First-principles data

An isolated sheet of 1T-PtSe₂ (2-layer stack) was studied in rev-vdW-DF2 (remark: doubtful), where its mean spacing of the layers equals 5.206 Å.

Within r2SCAN+D3(BJ), monoclinic ordered Hf₀.₆Zr₀.₄S₂ (#12) is found to have a mean spacing of the layers of 5.854 Å.

Within PBE+D3(BJ), monoclinic TaWS₄ (#8) is found to have a mean spacing of the layers of 5.947 Å.

Within rev-vdW-DF2, monoclinic CdMnCl₄ (#12) is found to have a mean spacing of the layers of 5.799 Å.